DFT results

monoclinic HfO2, vacancy-Ti pair (VO–TiHf), charge -2, spin 1, on the O site with 4 Hf at a mean 2.20 Å, about C1 symmetry, nucleus: Hf with 7 O at 2.08 to 2.27 Å, 3.39 Å from the atom with the most spin by PBEsol on HSE06 geometries (remark: hardly checked against measurements for such a metal; the isotropic part lacks core polarization) → ¹⁷⁷Hf Fermi contact hyperfine interaction 6.57 MHz, ¹⁷⁷Hf anisotropic hyperfine parameter b (A∥ = a + 2b) -0.08 MHz